Formula; Case; Method; Remark; Bare-surface work function Φ0 [eV]
pristine Cu(111); ordered monolayer of the thiol C11H24S (R-SH → RS* + ½ H2, R = undecyl), grafting density 3.64 molecules/nm², 1 per simulation cell; BEEF-vdW on rev-vdW-DF2 geometries; not checked against measurements; 4.99